| formula | symmetry | system | method | remark | result |
|---|---|---|---|---|---|
| trinickel aluminide | Pm-3m, #221 | randomly located nickel vacancy defects (V_Ni), defect concentration 16% on the Ni sublattice, 12.0 per 100 sites overall, FM starting configuration | DFT-PBEsol | a cell changed shape, which a film might not allow | typical nearest-neighbour Al–Al separation 3.24 Å; typical interatomic distance from aluminum to the closest nickel atom 2.40 Å; typical nearest-neighbour Ni–Ni separation 2.41 Å |
| a-Ru₄₈Al₁₂C₄₀ | - | quenched from the melt | DFT-PBEsol | some light atoms bonded to each other; a learned potential made the glass | typical nearest Al–Al distance 2.94 Å; typical nearest-neighbor distance d_NN from Al sites to C atoms 2.22 Å; typical nearest-neighbor distance d_NN from Al sites to Ru atoms 2.49 Å; typical nearest C–C distance 2.59 Å; typical nearest-neighbor distance d_NN from C sites to Ru atoms 1.99 Å; typical nearest Ru–Ru distance 2.69 Å |